First-principles data

DFT-r2SCAN gives AgMgY (P6̄2m, #189) a shear modulus of 19.0 GPa, a Young's modulus of 51.6 GPa, a Poisson ratio of 0.36, a density of 5.21 g/cm³, a hydrostatic bulk modulus of 61.6 GPa and a universal anisotropy index of 2.2. DFT-r2SCAN gives Zn₄Au₂Rh (I4/mmm, #139) a shear modulus of 21.9 GPa, a Young's modulus of 61.8 GPa, a Poisson ratio of 0.41, a density of 11.2 g/cm³, a hydrostatic bulk modulus of 120 GPa and a universal anisotropy index of 5.8. DFT-r2SCAN gives CeIr2Si2 (P4/nmm) a shear modulus of 80.7 GPa, a Young's modulus of 210 GPa, a Poisson ratio of 0.30, a density of 11.3 g/cm³, a hydrostatic bulk modulus of 177 GPa and a universal anisotropy index of 0.02. r2SCAN+U gives MnNiAsO₆ (P3̄1c, #163) a shear modulus of 89.4 GPa, a Young's modulus of 229 GPa, a Poisson ratio of 0.28, a density of 5.46 g/cm³, a hydrostatic bulk modulus of 165 GPa and a universal anisotropy index of 0.41.